{"compound": "Mg₂IrSi₂", "space_group": "P4/mbm, tetragonal", "system": "point defect V_Si×, 40-atom cell", "method": "DFT (r2SCAN)", "average displacement of first-nearest-neighbor atoms away from the defect site [Å]": -0.048, "largest displacement of a host atom [Å]": 0.274}